ferroelectric orthorhombic HfO$_{2}$, La$_{Hf}$–N$_{O}$ complex, defect charge +1, O site with CN = 3, C1 point symmetry by RPBE at r2SCAN's lattice => N-O bond distance at the defect site 1.402 Å